crystal & case & functional & remark & result \\
\hline
Si-terminated CoSi2(111) with an adlayer of CH3 & periodic surface cell of 1.12 square nanometres & rev-vdW-DF2 & - & WF at 0.9 per nm² 4.94 eV; average net Bader charge on each adsorbate at 0.9 nm^-2 -0.59 e \\
H2O + Si(OH)3(N(SiH3)2) → Si(OH)4 + SiH3(NHSiH3) (in water) & solutes in molecular (undissociated) form, 1 M in pure water, implicit solvation only & ωB97M-V/C-PCM//B3LYP-D4 & checked against only a few measurements & reaction free energy at 25 °C -42.1 kJ mol⁻¹ \\